crystal	system	theory	remark	Ge 3d5/2 BE (vs. E_vac of the adsorbate-free surface, one-point calibration to experiment) [eV]	Ge 3d5/2 CLS relative to the substrate component [eV]
germanium (100) surface in the 2×1 reconstruction with one hydrogen atom bonded to each dimer atom	surface Ge atom (bonded to 3 Ge, and to Zn of the adsorbate; 0.1 Å above the adsorbate-free surface's top heavy atom) beside the adsorbed product of the step Ge-H* + ZnEt2 → Ge-ZnEt* + C2H6, coverage 0.78 per nm²	HSE06 ΔSCF on r2SCAN+rVV10 geometries	its lab check passed, but had no case like this; a 3p hole stands in for the 3d one; the product may have lower forms	33.52	-0.19